* In2AlP2As [I-4m2], at 3 GPa: LDA atomic volume 22.9 A^3/atom
* BaSrPtGe [R3m]: PBEsol minimum optical phonon frequency ω_min at the Γ point (imaginary modes negative) 66.37 cm^-1, 300 K lattice-scattering resistivity in the basal plane 43.28 μΩ-cm, phonon-induced electrical resistivity in the c direction at 300 K 956.0 μΩ-cm, λ 0.274, mean free path le of conduction electrons at 300 K 9.452 nm
* HfMoS3Te [P3m1, No. 156]: rVV10 atomic volume 22.2 A^3/atom
* Ti2Ge5C7 [R3m, No. 160], -2.4% biaxial strain in the (0001) plane: PET-OMat-S (machine-learned potential) atomic volume 12.1 A^3/atom